{"compound": "In5AsAlP7", "space_group": "R3m", "system": "-2% biaxial strain in the (0001) plane", "method": "PET-OMat-S (machine-learned potential)", "energy relative to the unstrained cell [meV/atom]": 8.437, "mean in-plane stress, positive in tension [GPa]": -2.718}
{"compound": "Pd5Au2Cu", "space_group": "I4/mmm", "method": "WC", "theoretical band gap [eV]": 0.0}
{"compound": "Sc6Ru4FeCo", "space_group": "P4/mmm", "method": "AM05", "density of states within about 0.4 eV of the Fermi level [states/eV per atom]": 0.879, "spin polarisation near the Fermi level [%]": -21.90, "largest spin moment on one atom [μB]": 1.648}
{"compound": "NbRu5Al4", "space_group": "P4/mmm", "method": "PET-OMat-S (machine-learned potential)", "remark": "without LO-TO splitting", "highest zone-center phonon [cm⁻¹]": 337}
{"compound": "CoPd3Sn4", "space_group": "P-3m1", "method": "MACE-MPA-0 (machine-learned potential)", "elastic constant C44 [GPa]": 56.80, "Poisson's ratio (Hill average)": 0.353, "longitudinal speed of sound in a polycrystal [km/s]": 3.945, "transverse speed of sound in a polycrystal [km/s]": 1.878, "elastic Debye temperature [K]": 232.3}
{"compound": "TiCo4Ge3", "space_group": "I4/mmm", "system": "+1.2% (001) biaxial strain", "method": "PET-OMat-S (machine-learned potential)", "volume [Å³ per atom]": 13}
{"compound": "K6GaBAs4", "space_group": "C2", "method": "PET-MAD-S 1.6+D3(BJ) (machine-learned potential)", "volume [Å³ per atom]": 33}
{"compound": "Ti2ZrSe2Te4", "space_group": "P3m1", "system": "under biaxial strain of +1.6% in the (0001) plane, other dimensions fixed", "method": "DFT-PBEsol", "theoretical band gap [eV]": 0.0}
{"compound": "KBaMo6Se6", "space_group": "P-6", "method": "DFT-HSE06", "theoretical band gap [eV]": 0.0}
{"compound": "MoPt3", "space_group": "Pm-3m", "method": "DFT (LDA)", "density of states within about 0.2 eV of the Fermi level [states/eV per atom]": 1.543, "mean Fermi velocity [10⁵ m/s]": 2.773, "largest spin moment on one atom [μB]": 0.009}
{"compound": "alpha-tin selenide", "space_group": "Pnma", "system": "under +3.6% shear between [100] and [010]", "method": "rev-vdW-DF2", "electron effective mass [electron masses]": 0.14}
{"compound": "HgZn2Cd2STe4", "space_group": "P1", "system": "P1 chemical order, 56% hetero-pairs", "method": "DFT-r2SCAN", "volume [Å³ per atom]": 30}
{"compound": "Sn2Ge3Se2Te3", "space_group": "C2/m", "method": "DFT-PBEsol", "formation energy [eV per atom]": -0.2}
{"compound": "wolframite-type GaTaO4", "space_group": "P2/c", "system": "-2% biaxial strain in the (010) plane", "method": "HSE06+BSE", "binding energy of the lowest direct exciton [eV]": 0.495, "refractive index at 589 nm with excitons": 2.252}
{"compound": "Ni2Se", "space_group": "Cmcm", "system": "-1% uniaxial deformation along [001]", "method": "rVV10", "theoretical band gap [eV]": 0.0}
{"compound": "Nb4Re", "space_group": "I4/m", "method": "PET-OMat-S (machine-learned potential)", "formation energy [eV per atom]": -0.1}
{"compound": "K2HgSnS4", "space_group": "C2", "method": "DFT-PBEsol", "volume [Å³ per atom]": 28}
{"compound": "strontium aluminum tantalate", "space_group": "P4/mmm", "system": "P4/mmm starting geometry (form 2)", "method": "SevenNet-l3i5 (machine-learned potential)", "volume [Å³ per atom]": 12}
{"compound": "C17H22B10", "space_group": "P-1", "method": "HSE06+D3", "theoretical smallest direct gap [eV]": 2.864}
{"compound": "SnGe", "space_group": "P63mc", "method": "AM05", "remark": "doubtful: it includes the strain energy of another functional's geometry", "energy relative to the Amm2 structure [meV/atom]": -87.10}
{"compound": "NaMnAs", "space_group": "P4/nmm", "system": "at 4.5 gigapascals", "method": "BLYP", "remark": "doubtful", "volume [Å³ per atom]": 18}
{"compound": "In4AlP4Sb", "space_group": "Imm2", "system": "constrained to the In4AlAs4Sb lattice", "method": "DFT-PBEsol", "shear modulus (Hill average) [GPa]": 28.68, "Young's modulus (Hill average) [GPa]": 69.96, "Poisson's ratio (Hill average)": 0.219, "longitudinal speed of sound in a polycrystal [km/s]": 4.306, "transverse speed of sound in a polycrystal [km/s]": 2.582, "elastic Debye temperature [K]": 279.2}
{"compound": "La4AgPdSn8", "space_group": "Cm", "method": "SOGGA", "remark": "doubtful: it includes the strain energy of another functional's geometry", "formation energy [eV per atom]": -0.7}
{"compound": "Mg2Hg6S5Se3", "space_group": "P3m1", "system": "-1.2% (11-20) biaxial strain", "method": "BEEF-vdW", "energy relative to the unstrained cell [meV/atom]": 1.449, "mean in-plane stress, positive in tension [GPa]": -0.689}